Computed values

Formula, Space group, Case, Theory, Result
Al2NP, P3m1, -, PBEsol, lowest zone-center optical phonon frequency (negative if imaginary) 145.3 cm⁻¹
MoVS4, P-6m2, +3% (0001) biaxial strain, rev-vdW-DF2, cell volume per atom 18.3 A^3/atom